First-principles data

| compound | case | method | remark | net Mo loading per cycle at T = 400 °C [atoms/nm²] |
|---|---|---|---|---|
| thermal ALD of Mo on Mo(110) from MoCp(CO)2(NO), then H2O | doses: 10 Pa for 2 s then 100 Pa for 10 s, with 5 s purges | a mean-field microkinetic model on optB88-vdW//rev-vdW-DF2 (worse than guessing on published processes) | this model missed its lab check; the model has no sink for the precursor's carbon, so any that stays limits growth; saturation is unsure, as dense layers rebuild the surface; self-limited growth, with solid MoC favoured | 1.1 |